Formula; Symmetry; System; Method; Remark; Formation enthalpy [eV atom⁻¹]
ZrSe₂Cl₂; C2/m, #12; 2D slab, 1L; rev-vdW-DF2; -; -1.37
ZrRhZnIn; F-43m, #216; -; HSE06; doubtful: it includes the strain energy of another functional's geometry; -0.62
Sc3FeC4; Immm; -; r2SCAN+rVV10; -; -0.57
Tl₂TeCl₄Br₂; I4/m, #87; -; HSE06; -; -0.79
La₂IrPd; Fm-3m, #225; -; HSE06; doubtful: it includes the strain energy of another functional's geometry; -0.81
IrNi₃Se₈; P-3m1, #164; -; MS-PBEl; doubtful: it includes the strain energy of another functional's geometry; -0.23
Rb₂Na₃Br₅; C2/m, #12; -; r²SCAN; -; -1.95
InGa₃Al₈As₁₂; Cm, #8; -; LDA; doubtful: it includes the strain energy of another functional's geometry; -0.40
Al₅N₄P; Imm2, #44; -; TM; doubtful: it includes the strain energy of another functional's geometry; -1.10
RbBaHgBi; F-43m; -; HSE06; -; -0.66
HfZr₃V₃N₇; R3m, #160; -; SG4; doubtful: it includes the strain energy of another functional's geometry; -1.48
Cs₂AgAuBr₂Cl₄; Fmmm, #69; -; optB88-vdW; -; -1.48